DFT results

According to DD-RSH-CAM, interstitial Pt in galena (PbS) (Fm-3m) has a d_NN(Pt–S) at q = 0 of 2.29 Å.
At the r2SCAN level, Pt_{Zn} in zinc-blende ZnS (F-43m) (remark: this charge state isn't settled) shows a d_NN(Pt–S) at q = +1 of 2.37 Å and a platinum displacement from the lattice site in the +1 charge state of 0.04 Å.